Simulation summary

formula	symmetry	method	remark	top zone-centre optical mode [cm⁻¹]
nickel monoaluminide	#59	PET-OMAD-S (machine-learned potential)	without LO-TO splitting	382